Simulation summary

Crystal	Space group	Method	Result
orthorhombic Sc$_{2}$GeSe	Pmmn	r2SCAN	absorption of a small sphere in water (400 to 700 nm) 15 μm²/μm³; absorption of a small sphere in water (700 to 1350 nm) 5.6 μm²/μm³
tetragonal Zn$_{5}$IrNi$_{4}$	P4/mmm	r2SCAN	bulk modulus 180 GPa